First-principles data

formula & space group & system & method & result \\
\hline
MoS$_{4}$W & Pmmn, No. 59 & nanosheet, thickness 1 layer & LDA & EA 4.28 eV \\
B$_{2}$CHgSi & Pmn2$_{1}$, No. 31 & - & PBEsol & lattice parameter a 2.906 Å; b-axis length 11.75 Å; unit cell dimension c 3.942 Å; density 6.469 g/cc; mean NN distance 1.891 Å; average distance from Hg to its 2 nearest neighbors 2.181 Å \\
AlB$_{2}$GaN$_{4}$(11$\bar{2}$0) surface & P3m1, No. 156 & film 4.3 angstroms in thickness & AM05 & calculated direct band gap 1.585 eV \\
CrTe$_{3}$V & R$\bar{3}$, No. 148 & - & HSE06 & maximum site-projected spin moment 3.603 Bohr magnetons \\